Calculated properties

According to RPA, on RPBE's structures, the (001) Zn₃Ru surface in I4/mmm (sites: 1) has an adsorption energy of H2O in the RPA of -0.35 eV, an adsorption energy of NH3 in the RPA of -0.52 eV and an adsorption energy of H2O less that of NH3 in the RPA of 0.17 eV.
At the the study of adsorption in the RPA (on RPBE's orbitals and r2SCAN+rVV10's structures) level, the (101̄4) TiMgN₂ surface in R3̄m (sites: 1) shows an adsorption energy of H2O in the RPA of -0.60 eV.
According to RPA, on RPBE's structures, the (010) surface of Y2Cu3 in Cmcm (sites: 1) has an adsorption energy of H2O in the RPA of -0.83 eV, an adsorption energy of NH3 in the RPA of -0.82 eV and an adsorption energy of H2O less that of NH3 in the RPA of -0.02 eV.